Compound	Symmetry	System	Functional	Remark	Result	lab value
(11-20)-oriented rhombohedral zinc tin nitride surface	R3m	8.5 Å thick film	DFT-PBE	-	ionisation energy 5.13 eV	-
monoclinic ordered Hf0.125Zr0.875N	C2/m	-	DFT (LDA)	-	density of electronic states g(E) within roughly 0.4 eV on either side of the Fermi level 0.310 states/eV per atom	-
XA-type Cr2CoAl	-	-	MACE-MPA-0 (machine-learned potential)	without LO-TO splitting	ω_max(Γ) 326 cm⁻¹	-
beta-gallium nitride	-	Pb_Ga, 1-in-27 replacement	AM05	-	computed largest gap near E_F 1.175 eV; computed HOMO-LUMO gap 0.000 eV	undoped GaN (cubic, F-43m): band gap = 3.3 eV
(10-10)-oriented cinnabar-type cadmium telluride surface	-	9.3 Å thick film	DFT-PBE	-	E_vac − E_CBM 4.43 eV	CdTe (F-43m): electron affinity = 4.5 eV (300 K)
(0001)-oriented rhombohedral AgCu3O2 surface	R-3m	6.1 Å thick film	MACE-MPA-0 (machine-learned potential)	-	γ_surf 0.29 J m⁻²	-
rhombohedral GST124	R3m	isolated sheet, 1L	r²SCAN+rVV10	doubtful	ionisation energy 4.70 eV	-
rock-salt tin monophosphide	-	-	DFT-PBE	-	density of electronic states g(E) within roughly 0.4 eV on either side of the Fermi level 0.341 states/eV per atom	-
tetragonal SrNi2As2	I4/mmm	P_As, doped with 25% phosphorus, biaxially strained by +3% in the ordered crystal's own (001) plane	DFT-PBE	-	unit cell dimension a 4.279 Å; unit cell dimension c 9.952 Å; doped-site bond distance d_avg, averaged over the 4 nearest neighbours 2.241 Å; volume change per atom -2.004 %	-
rutile ZnF2	P42/mnm	Ag substituting for Zn, under +1.6% of biaxial strain in the (001) plane, 25% Ag	DFT-PBE	-	total magnetic moment per cell 1 μB; largest atomic spin magnetic moment 0.529 μB	-
trigonal ZrSeTe	P3m1	isolated sheet, number of layers: 3	rev-vdW-DF2	-	density of electronic states g(E) within roughly 0.2 eV on either side of the Fermi level 0.255 states/eV per atom	-
(100)-oriented tetragonal SnSi2 surface	I-4m2	d_slab = 8.3 Å, hydrogen termination	DFT-PBE	-	surface formation energy with respect to the bulk and H2 molecules 0.194 J m⁻²	-
trigonal ordered PbGe0.5Si1.5C3	P31m	-	MACE-MPA-0 (machine-learned potential)	-	bulk modulus B 182 GPa	-
Sc3In2N5	C2/m	neutral N vacancy (next to 3 In and 3 Sc), 30-atom cell, from the pure elements	PW91	doubtful: it includes the strain energy of another functional's geometry	formation energy E_f 2.54 eV	-
(010)-oriented orthorhombic Ti3MoN2 surface	Imm2	8.3 Å thick film	DFT (r2SCAN)	-	γ_surf 2.00 J m⁻²	-
orthorhombic ordered W0.5Mo0.5Si2	Cmmm	Si_Mo (q = 0), 48-atom simulation cell	DFT (LDA)	-	density of electronic states g(E) within roughly 0.4 eV on either side of the Fermi level 0.252 states/eV per atom	-
Cs4SnPb3I12	I4/m	-	DFT-PBE	-	mixing enthalpy with respect to P4/mbm CsSnI3 and P4/mbm CsPbI3 0.519 meV per atom; m_h* (harmonic average over directions) 0.202 m_0	-
(110)-oriented aluminum arsenide surface	-	4.1 Å thick film	LAK	-	ionisation energy 5.94 eV	AlAs (F-43m): ionisation energy = 6 eV
TiVS2	-	film with its surfaces parallel to the (010) planes, thickness: approx. 12 Å, indexing: ordered cell, substitution: Hf for outermost Ti	rVV10	-	computed electronic band gap 0.00 eV	-
orthorhombic ordered Hf0.5Ti0.5N	Pmmn	Pb_Ti, 1-in-8 replacement	DFT (r2SCAN)	-	unit cell dimension a 3.098 Å; lattice parameter b 5.375 Å; unit cell dimension c 5.313 Å; doped-site bond distance d_avg, averaged over the 6 nearest neighbours 2.408 Å; volume change per atom 4.439 %	-
manganese phosphide	-	film with its surfaces parallel to the (100) planes, roughly 10 angstroms thick	DFT (r2SCAN)	-	magnetic moment 1.11 μ_B/atom	-
Ti2CSn MAX phase	P63/mmc	Nb substituting for Ti, under +1.6% of biaxial strain in the (0001) plane (on the ordered crystal's own axes), 1 in 16	DFT-PBEsol	doubtful	substitution energy E_sub 0.48 eV	-
(001)-oriented monoclinic lithium carbonate surface	-	8.7 Å thick film	DFT-PBEsol	doubtful: it includes the strain energy of another functional's geometry	γ_surf 0.31 J m⁻²	-
Ga2AsSb	P3m1	neutral Ga interstitial, 36-atom cell, from the pure elements	DFT-PBEsol	-	formation energy E_f 1.33 eV	-